First-principles data

Crystal & Symmetry & Case & Functional & Result \\
\hline
Cd$_6$HgSeTe$_6$ & R3m, #160 & Br at the Te position (site 4 of 6), 1 of 18 replaced & DFT (PBEsol) & substitution energy 0.00 eV \\
La$_3$ScO$_6$ & Amm2, #38 & - & DFT (r2SCAN) & lattice constant a 3.912 Å; lattice constant b 9.437 Å; lattice constant c 8.515 Å \\